1. H-Si(100)(2×1) with one Si-H bond on each dimer atom, one impact of a neutral 50 eV Ar atom, incident at 75° from the normal, on a line that passes 1.61 Å from H 1.4 Å above the top and 0.75 Å from H 1.4 Å above the top, slab at 0 K: r2SCAN molecular dynamics (remark: one trajectory, not a mean) kinetic energy of the atoms remaining in or on the target in the last MD frame (349 fs) 4.66 eV, net potential energy gained by the end of the 349 fs simulation 6.03 eV, energy extracted by the damping forces emulating the rest of the solid over the whole 349 fs run 3.20 eV